N12-SX run on Al2 As3 Ga2 N1 (space group P4̄m2), +0.75% equibiaxial strain in (001) finished: calculated energy gap = 1.35 eV